formula & system & functional & remark & result \\
\hline
amorphous form of InGaZnO$_4$ & In atom (with a share of the trapped electrons; neighbours O at 2.12, 2.14 and 2.17 Å; nearest metal Zn at 2.62 Å; 2.55 Å from the defect) at interstitial H (charge -1; as a hydroxyl; nearest metals In at 2.6 Å, Zn at 2.6 Å, Ga at 2.7 Å, Ga at 2.8 Å and In at 3.0 Å) & LAK on r2SCAN geometries & such values missed their lab check, which had only other elements; a learned potential made the glass; metals trap two of the electrons, and in HSE06 such forms are almost never as stable as charge +1; includes a lasting rearrangement of the glass & indium-115 quadrupolar coupling C_Q -377 MHz; asymmetry parameter η of the electric field gradient tensor 0.43 \\
amorphous In-Ga-Zn oxide (In:Ga:Zn = 2:1:1) & In atom (bonded to 6 O; 3.15 Å from the defect) at interstitial H (charge +1; as a hydroxyl; nearest metals Ga at 2.4 Å, In at 2.5 Å, Zn at 2.6 Å, In at 2.6 Å and Zn at 3.0 Å) & HSE06 on r2SCAN geometries & such values missed their lab check, which had only other elements; a learned potential made the glass & indium-115 quadrupolar coupling C_Q 174 MHz \\
amorphous In-Ga-Zn-O (In:Ga:Zn = 4:1:1) & In atom (bonded to 5 O and 1 H; to 6 O without the defect; 1.89 Å from the defect) at an O vacancy holding one H (charge -1; as H on metal; the missing O was bonded to 3 In and 1 Ga; nearest metals In at 1.6 Å, In at 1.7 Å, In at 2.5 Å, In at 3.3 Å and In at 3.4 Å) & r2SCAN & such values missed their lab check, which had only other elements; a learned potential made the glass; it may ionize in a larger cell; metals trap two of the electrons, and in HSE06 such forms are almost never as stable as charge +1 & indium-115 quadrupolar coupling C_Q 121 MHz; asymmetry parameter η of the electric field gradient tensor 0.75 \\
amorphous form of In$_2$O$_3$ & In atom (bonded to 6 O at 2.12 to 2.35 Å), no defects, quench #2 & LAK on r2SCAN geometries & such values missed their lab check, which had only other elements; a learned potential made the glass; the sign means little, as η is near 1 & indium-115 quadrupolar coupling C_Q 159 MHz \\
amorphous In-Ga mixed oxide with a molar In-to-Ga ratio of 1:1 & In atom (bonded to 6 O at 2.07 to 2.57 Å), no defects, quench #2 & r2SCAN with semicore states & such values missed their lab check, which had only other elements; a learned potential made the glass; the sign means little, as η is near 1 & indium-115 quadrupolar coupling C_Q -234 MHz \\
amorphous In-Ga-Zn-O (In:Ga:Zn = 10:1:1) & In atom (bonded to 5 O at 2.07 to 2.18 Å), no defects, quench #2 & HSE06 on r2SCAN geometries & such values missed their lab check, which had only other elements; a learned potential made the glass & indium-115 quadrupolar coupling C_Q -140 MHz \\
amorphous In-Ga-Zn oxide (In:Ga:Zn = 2:2:1) & In atom (bonded to 5 O; 3.03 Å from the defect) at interstitial H (charge -1; as H on metal; nearest metals Zn at 1.6 Å, In at 1.9 Å, In at 3.0 Å, Zn at 3.3 Å and Zn at 3.3 Å) & LAK on r2SCAN geometries & such values missed their lab check, which had only other elements; a learned potential made the glass; usually not the lowest form at this charge; includes a lasting rearrangement of the glass & indium-115 quadrupolar coupling C_Q 319 MHz \\
amorphous In-Ga-Zn-O (In:Ga:Zn = 3:1:2) & In atom (bonded to 5 O at 2.07 to 2.34 Å), no defects, quench #3 & LAK on r2SCAN geometries & such values missed their lab check, which had only other elements; a learned potential made the glass & indium-115 quadrupolar coupling C_Q -149 MHz \\
amorphous In-Ga-Zn oxide (In:Ga:Zn = 1:1:2) & In atom (bonded to 5 O; 3.27 Å from the defect) at interstitial H (charge -1; as H on metal; nearest metals Zn at 1.5 Å, In at 2.0 Å, In at 3.3 Å, Zn at 3.6 Å and In at 3.7 Å) & HSE06 on r2SCAN geometries & such values missed their lab check, which had only other elements; a learned potential made the glass; usually not the lowest form at this charge; includes a lasting rearrangement of the glass; the sign means little, as η is near 1 & indium-115 quadrupolar coupling C_Q 130 MHz \\
amorphous In-Zn mixed oxide with a molar In-to-Zn ratio of 1:1 & In atom (neighbours O at 2.15, 2.16, 2.19, 2.20, 2.24 and 2.54 Å; nearest metal Zn at 3.18 Å; 3.71 Å from the defect) at interstitial H (charge +1; as a hydroxyl; nearest metals In at 2.5 Å, In at 2.7 Å, In at 2.7 Å, Zn at 2.8 Å and Zn at 2.9 Å) & LAK on r2SCAN geometries & such values missed their lab check, which had only other elements; a learned potential made the glass; includes a lasting rearrangement of the glass & indium-115 quadrupolar coupling C_Q 127 MHz; asymmetry parameter η of the electric field gradient tensor 0.20 \\
amorphous In-Zn mixed oxide with a molar In-to-Zn ratio of 1:5 & In atom (bonded to 5 O; 2.32 Å from the defect) at an O vacancy (charge +2; the missing O was bonded to 3 In; nearest metals In at 2.1 Å, In at 2.3 Å, In at 2.9 Å, Zn at 2.9 Å and Zn at 3.1 Å) & HSE06 on r2SCAN geometries & such values missed their lab check, which had only other elements; a learned potential made the glass; includes a lasting rearrangement of the glass & indium-115 quadrupolar coupling C_Q -253 MHz \\
amorphous In-Ga-Zn-O (In:Ga:Zn = 5:1:3) & In atom (bonded to 5 O; 2.95 Å from the defect) at an O vacancy (charge +2; the missing O was bonded to 1 Ga and 2 Zn; nearest metals Zn at 2.4 Å, Zn at 2.5 Å, Ga at 2.7 Å, In at 2.9 Å and Ga at 3.4 Å) & LAK on r2SCAN geometries & such values missed their lab check, which had only other elements; a learned potential made the glass & indium-115 quadrupolar coupling C_Q 255 MHz \\
amorphous In-Zn oxide (In:Zn = 1:2) & In atom (bonded to 5 O; 3.84 Å from the defect) at an O vacancy (charge 0; the missing O was bonded to 2 In and 3 Zn; nearest metals Zn at 2.0 Å, In at 2.0 Å, Zn at 2.1 Å, In at 2.2 Å and Zn at 2.5 Å) & LAK on r2SCAN geometries & such values missed their lab check, which had only other elements; a learned potential made the glass; it may ionize in a larger cell & indium-115 quadrupolar coupling C_Q -142 MHz \\